First-principles data

CdZn2SSe2 [I-4m2], on the lattice of MgZn2SSe2; DFT (PBEsol); m_e* 0.10 m_0